First-principles data

Gd(SeO4)Cl (C2/m, No. 12) by r²SCAN → electron density of states mass 3.9 m_e, effective density of conduction states at 300 K 1.9e+20 per cm³, distance to the next conduction band of its spin 0.14 eV, distance to the conduction bottom of the other spin 0.14 eV, hole mass 1.6 m_e, hole density of states mass 5.5 m_e
GdYCu2O2Te2 (P4mm) by r2SCAN shifted to the HSE06 gap → refractive index at long wavelengths 2.80, electronic permittivity 7.84, refractive index at 589 nm 3.09, birefringence at long wavelengths 0.032, birefringence at 589 nm 0.077, onset of direct absorption at 1 per μm 2.36 eV
CsRb6Au2O (P1, No. 1) by r²SCAN → nearest neighbours (Rb–O) 2.71 Å, nearest neighbours (Cs–Au) 3.50 Å, nearest neighbours (Rb–Au) 3.53 Å
Cu5Au2Ga (I4/mmm) by r²SCAN → states at the Fermi level per eV per atom of its element (Cu 3d) 0.11, states at the Fermi level per eV per atom of its element (Au 5d) 0.088, states at the Fermi level per eV per atom of its element (Ga 4s) 0.10, states at the Fermi level per eV per atom of its element (Ga 4p) 0.47
LaRu2Ge2 (I4/mmm, No. 139) by r²SCAN → reflectance (450 nm) 42 %, reflectance (550 nm) 44 %, reflectance (633 nm) 49 %, reflectance (650 nm) 49 %
potassium trichlorocuprate(I) (Pnma, No. 62) by HSE → calculated band gap 4.07 eV
ilmenite nickel titanium oxide by HSE → sizes of the largest moments within atomic spheres (Ni) 1.71 μB; vs observed: ordered moment 2.2 μB (trigonal, for Ni, 4.2 K)
BaZnSi (P-6m2, No. 187) by HSE → calculated band gap 0.00 eV
BaCa5Te6 (C2/m, No. 12) by r2SCAN+rVV10 → volume 33.8 Å³ per atom
ZrH2S (R3m) by r2SCAN shifted to the HSE06 gap → calculated onset above band gap 0.19 eV, onset of direct absorption at 10 per μm 1.02 eV, direct absorption at 589 nm 24 per μm, efficiency of an ideal solar cell 0.5 μm thick by direct absorption 22.6 %
ordered Rb2Mg0.5Cd0.5Pb (C2/m, No. 12) by r²SCAN → electrons per atom (filled shells, Pb 6p) 3.9, band centre from the valence band top (filled shells, Pb 6p) -0.87 eV
TlPuTeO6 (C2/m, No. 12) by r²SCAN → volume 17.0 Å³ per atom